With PET-OMat-S (machine-learned potential), we obtain for Ga4Pt2ScSr [Amm2] (remark: without LO-TO splitting) a top zone-centre optical mode of 217 cm^-1. Calculations on Cs2NaIrCl6 [Fm-3m] (+1.6% uniaxial strain along [110], other dimensions held) with r2SCAN+D3(BJ) (remark: without LO-TO splitting) yield a top zone-centre optical mode of 329 cm^-1. With r²SCAN, we obtain for Mg2S3O [P21] (remark: without LO-TO splitting) a top zone-centre optical mode of 630 cm^-1. Calculations on Cu2S4SiSr [I-42m] with HSE06 (remark: without LO-TO splitting) yield a top zone-centre optical mode of 530 cm^-1.